Computed values

When the reaction O-H* + Si2Cl6 → O-Si(SiCl3)Cl2* + HCl on methylated amorphous SiO$_2$ with 2.8 Si-CH$_3$/nm² and 1.4 OH/nm² (model of SiOCH) (1.45 nm² of surface per supercell) is calculated with r²SCAN+rVV10 (remark: one patch of a glass that a learned potential made; the slab may have a lower form), the length of the new Si-O bond in the product is 1.61 Å.